First-principles data

Q: What does r2SCAN with HSE06's shift give for amorphous Si/Zr-doped Al2O3 (19 cation % Si and 5 cation % Zr) (remark: a learned potential made the glass)?
A: The calculated band gap energy by the Tauc method is 5.533 eV and the refractive index n at λ = 633 nm is 1.684.